Calculated properties

A C atom (bonded to 3 H and N; C-N 1.46 Å) of intact adsorbed HfCp(NMe2)3 on pristine p(2×2)-reconstructed Si(100) with buckled dimers (adsorbed at an areal density of 0.85/nm²) was studied in r2SCAN on r2SCAN+rVV10 geometries (remark: partly dissociated, with a bond stretched by over 18%), where its net Bader charge of the carbon atom in the ground state equals 0.37 e, its Bader charge on C in the core-hole state, including the charge of the hole equals -0.75 e and its number of electrons gained by the adsorbate on core-hole formation from Bader analysis, which overestimates the charge transfer equals 0.19.
A C atom (in C6H19N2Si, which has no bond to the surface; bonded to 3 H and N; C-N 1.49 Å; one of 3 alike) of reacted SiMe2(NMe2)2 (turned into C6H19N2Si (with H from the slab, with no bond to the surface)) on Ru(0001) fully covered with fcc-site H (adsorbed at an areal density of 0.99/nm²) was studied in r2SCAN on r2SCAN+rVV10 geometries (remark: other products may be lower; the hole is probably overscreened in this small cell; a charge-transfer final state, so the main line may lie higher), where its Bader charge on C in the core-hole state, including the charge of the hole equals -0.83 e and its number of electrons gained by the adsorbate on core-hole formation from Bader analysis, which overestimates the charge transfer equals 0.47.
A C atom (in C6H15O3Si; bonded to 2 H, O and C; one of 3 alike) of reacted Si(OEt)4 (split into C6H15O3Si (on Mo and O) and C2H5O (on Mo)) on O-covered Mo(110) (0.50 ML, threefold sites, 2×1) (adsorbed at an areal density of 0.89/nm²) was studied in r2SCAN on r2SCAN+rVV10 geometries (remark: other products may be lower; the hole is probably overscreened in this small cell), where its Bader charge on C in the core-hole state, including the charge of the hole equals -0.56 e and its number of electrons gained by the adsorbate on core-hole formation from Bader analysis, which overestimates the charge transfer equals 0.31.
A C atom (bonded to 2 H and 2 C; one of 2 alike) of intact adsorbed butanal on amorphous HfO₂ with 6.7 OH groups/nm² (adsorbed at an areal density of 0.84/nm²) was studied in r2SCAN on r2SCAN+rVV10 geometries (remark: one small patch, and a learned potential made the glass; a bond of the surface opens), where its net Bader charge of the carbon atom in the ground state equals 0.02 e, its Bader charge on C in the core-hole state, including the charge of the hole equals -1.08 e, its number of electrons gained by the adsorbate on core-hole formation from Bader analysis, which overestimates the charge transfer equals 0.14 and its highest minus lowest initial-state C 1s core-level shift (CLS) among like atoms equals 0.12 eV.
A C atom (in C2H5S; bonded to 3 H and C) of the adsorbed product of the step OH* + EtSH → SEt* + H2O on amorphous SiO₂ with 4.1 OH groups/nm² (adsorbed at an areal density of 0.69/nm²) was studied in r2SCAN on r2SCAN+rVV10 geometries (remark: one small patch, and a learned potential made the glass; the surface is metastable, as it has a lower form; the product may have lower forms), where its net Bader charge of the carbon atom in the ground state equals 0.04 e, its Bader charge on C in the core-hole state, including the charge of the hole equals -1.10 e and its number of electrons gained by the adsorbate on core-hole formation from Bader analysis, which overestimates the charge transfer equals 0.09.
A C atom (in C5H16NSi, which has no bond to the surface; bonded to 3 H and Si; C-Si 1.85 Å; one of 2 alike) of reacted SiMe3(NMe2) (turned into C5H16NSi (with H from the slab, with no bond to the surface)) on hydroxylated anatase TiO₂(001) surface (4.7 terminal OH/nm²) (adsorbed at an areal density of 0.78/nm²) was studied in r2SCAN on r2SCAN+rVV10 geometries (remark: the real surface's full reconstruction is left out; other products may be lower), where its net Bader charge of the carbon atom in the ground state equals -0.86 e, its Bader charge on C in the core-hole state, including the charge of the hole equals -1.45 e, its number of electrons gained by the adsorbate on core-hole formation from Bader analysis, which overestimates the charge transfer equals 0.05 and its highest minus lowest initial-state C 1s core-level shift (CLS) among like atoms equals 0.06 eV.
Within r2SCAN on r2SCAN+rVV10 geometries, a C atom (bonded to H, N and C; one of 2 alike) of intact adsorbed pyridine on bare Cu(111) (coverage 1.14 per nm²) is found to have a net Bader charge of the carbon atom in the ground state of 0.49 e, a Bader charge on C in the core-hole state, including the charge of the hole of -0.76 e and a number of electrons gained by the adsorbate on core-hole formation from Bader analysis, which overestimates the charge transfer of 0.86.
Within r2SCAN on r2SCAN+rVV10 geometries, a C atom (bonded to 3 H and N; one of 3 alike) of intact adsorbed NMe3 on amorphous Al₂O₃ with 7.2 OH groups/nm² (adsorbed at an areal density of 0.90/nm²) (remark: one small patch, and a learned potential made the glass; the surface is metastable, as it has a lower form) is found to have a net Bader charge of the carbon atom in the ground state of 0.24 e, a Bader charge on C in the core-hole state, including the charge of the hole of -0.79 e, a number of electrons gained by the adsorbate on core-hole formation from Bader analysis, which overestimates the charge transfer of 0.09 and a highest minus lowest initial-state C 1s core-level shift (CLS) among like atoms of 0.21 eV.
A C atom (bonded to H, 2 C and Hf; one of 5 alike) of intact adsorbed HfCp(NMe2)3 on clean TiN(100) (adsorbed at an areal density of 0.86/nm²) was studied in r2SCAN on r2SCAN+rVV10 geometries, where its net Bader charge of the carbon atom in the ground state equals -0.13 e.
Within r2SCAN on r2SCAN+rVV10 geometries, a C atom (in C6H18N3Ti; bonded to 3 H and N; one of 6 alike) of the adsorbed product of the step Ti(NMe2)4 → Ti(NMe2)3* + NMe2* on W(110) (clean surface) (adsorbed at an areal density of 0.88/nm²) (remark: the product may have lower forms) is found to have a net Bader charge of the carbon atom in the ground state of 0.27 e, a Bader charge on C in the core-hole state, including the charge of the hole of -0.80 e, a number of electrons gained by the adsorbate on core-hole formation from Bader analysis, which overestimates the charge transfer of 0.57 and a highest minus lowest initial-state C 1s core-level shift (CLS) among like atoms of 0.53 eV.
A C atom (in CF; bonded to F, and to O and Ga of the surface) of reacted CF2 (split into CF (on Ga and O) and F (on Ga and Zn)) on bare non-crystalline InGaZnO₄ (adsorbed at an areal density of 0.86/nm²) was studied in r2SCAN on r2SCAN+rVV10 geometries (remark: one small patch, and a learned potential made the glass; other products may be lower; less sure, as electrons probably drifted into a level that the hole pulls down), where its Bader charge on C in the core-hole state, including the charge of the hole equals 0.56 e and its number of electrons gained by the adsorbate on core-hole formation from Bader analysis, which overestimates the charge transfer equals 1.38.